At the r²SCAN level, Hf3V4P4 in Immm shows a partial DOS of Hf 5d states at E<sub>F</sub> per eV and Hf atom of 0.42, a partial DOS of V 3d states at E<sub>F</sub> per eV and V atom of 1.13 and a partial DOS of P 3p states at E<sub>F</sub> per eV and P atom of 0.078. At the r2SCAN+U level, Ac<sub>3</sub>Ni<sub>2</sub>ScO<sub>9</sub> in P-3m1, no. 164 shows a partial DOS of Ni 3d states at E<sub>F</sub> per eV and Ni atom of 0.11, a partial DOS of Sc 3d states at E<sub>F</sub> per eV and Sc atom of 0.017, a partial DOS of Ac 6d states at E<sub>F</sub> per eV and Ac atom of 0.001, a partial DOS of Ac 5f states at E<sub>F</sub> per eV and Ac atom of 0.001 and a partial DOS of O 2p states at E<sub>F</sub> per eV and O atom of 0.056.